Calculated properties

Ti2Si3C5 (space group I-4m2) was studied in PBEsol+DMFT, where its largest long-lived d-shell local moment in the paramagnetic state equals 0.047 μB and its instantaneous d-shell moment (maximum over sites) equals 1.462 μB.

Within PBEsol+DMFT, Ba$_2$CoZnO$_2$S$_2$ (space group P3m1, trigonal) (biaxial ε$_∥$ = +1.2%, (0001) plane) is found to have a largest long-lived d-shell local moment in the paramagnetic state of 2.827 μB and an instantaneous d-shell moment (maximum over sites) of 2.862 μB.